First-principles data

formula; symmetry; system; functional; remark; adsorption energy per F atom relative to ½ F2 (negative = bound, no ZPE) [eV]
Nb; Im-3m; suspended (110)-oriented film, 0.7 nm in thickness,, 3 layers of atoms, upper face decorated with ordered fluorine adatoms at an areal density of 6.4 nm⁻²; PBEsol on rescaled r2SCAN geometries; not checked against measurements; -4.68